Calculated properties

Crystal & Symmetry & Case & Functional & Substitution energy [eV] \\
\hline
geikielite (MgTiO3) & R-3 & Ge substituting for O, 1 in 24 & HSE06 & 10.33 \\
Ta₃Al₂C & #213 & Zn_Al center, 1 out of 8 & PET-OMat-S (machine-learned potential) & 0.30 \\